Computed values

crystal; symmetry; theory; result
Sr2BeSi2O7; P42/mnm; r2SCAN; bulk modulus 112 GPa
rhombohedral Ga2O3(0001)/rhombohedral Al2O3(0001); -; r²SCAN+rVV10; "work of separation 4.01 J/m²; shortest distance across 1.97 Å; interface dipole -0.302 eV"